Calculated properties

compound, symmetry, case, functional, remark, result
SnGePb4, P-3m1, -, MS1, -, volume 37 Å³ per atom
C3F6, P-1, -, LDA, -, volume 11 Å³ per atom
AuCsBr2, P4/nmm, -, PBEsol, -, density 6.036 g/cm³; mean distance to the nearest neighbour 2.886 Å; lattice constant a 5.141 Å; lattice constant c 10.19 Å; mean distance from the Au site to its 5 nearest neighbours 2.770 Å
Cu2Ni5Ru, P-6m2, -, GAM, -, density of states within about 0.2 eV of the Fermi level 1.606 states/eV per atom; spin polarisation near the Fermi level -71.05 %; largest spin moment on one atom 0.735 μB
Zn3PbSSe3, P3m1, -, PET-OMAD-S (machine-learned potential), without LO-TO splitting, highest zone-center phonon 234 cm⁻¹
Ag3TeSe3Br, R3m, -, PET-OMat-S (machine-learned potential), -, lowest optical phonon at the zone centre (negative if imaginary) 26.62 cm⁻¹
La2GaTe, R-3m, -, r2SCAN, -, density of states within about 0.2 eV of the Fermi level 0.610 states/eV per atom; mean Fermi velocity 3.677 10⁵ m/s; shear modulus (Hill average) 22.10 GPa; Young's modulus (Hill average) 58.07 GPa; elastic constant C11 76.83 GPa; elastic constant C12 31.12 GPa
Ga4Pd2Sc, R-3m, "uniaxial ε_[11-20] = +2%, ε_⊥ = 0", vdW-DF-C09, -, calculated band gap 0.0 eV
GaCuSb, I4mm, -, rVV10, -, calculated band gap 0.0 eV
MgCs4As2, R-3m, -, WC, -, calculated smallest direct gap 0.696 eV
NaHSe, P2_1/m, -, PBEsol, -, volume 19 Å³ per atom
NiGd2SrO5, Immm, -, BEEF-vdW, -, largest spin moment on one atom 6.760 μB
CoIrSr, Imma, -, r2SCAN, -, longitudinal speed of sound in a polycrystal 3.849 km/s; transverse speed of sound in a polycrystal 1.880 km/s; elastic Debye temperature 237.3 K
CuK5O2Te, P4/mmm, -, SevenNet-0 (machine-learned potential), -, lowest optical phonon at the zone centre (negative if imaginary) 57.48 cm⁻¹
Pd3Co8, C2/m, -, EAM (force field), -, volume 12 Å³ per atom
TaZrK2N6, Fm-3m, -, MACE-MPA-0 (machine-learned potential), without LO-TO splitting, highest zone-center phonon 705 cm⁻¹